First-principles data

We ran HSE06 on r²SCAN geometries on an O atom (bonded to 1 Ga and 2 Zn; 2.58 Å from the defect) at interstitial H (charge -1; as H on metal; nearest metals Zn at 1.7 Å, Zn at 1.9 Å, In at 2.2 Å, Ga at 2.7 Å and Ga at 3.1 Å) in amorphous InGaZnO₄ quenched at 3 K/ps (remark: such values missed their lab check; a learned potential made the glass; usually not the lowest form at this charge; includes a lasting rearrangement of the glass) and found that its C_Q (e²qQ/h) of ¹⁷O is 5.34 MHz.